Simulation summary

| compound | symmetry | system | method | remark | average distance from each atom to its closest neighbor [angstrom] | height difference between the highest and lowest nuclei in the film [angstrom] | minimum interatomic distance [angstrom] |
|---|---|---|---|---|---|---|---|
| CoNi2Si6 | Immm | (100) surface, 7.6 Å film | DFT (PBEsol) | - | 2.307 | 5.781 | 2.263 |
| PbBr2 | P42/mnm | (100) surface, 14.1 Å film | DFT (PBEsol) | - | 2.895 | 12.43 | 2.853 |
| PdSe2 | Pa-3 | (100) surface, 9.5 Å film | DFT (PBEsol) | - | 2.450 | 7.708 | 2.387 |
| CrCoCu | Imm2 | (110) surface, 10.1 Å film | DFT (PBEsol) | doubtful | 2.364 | 8.443 | 2.248 |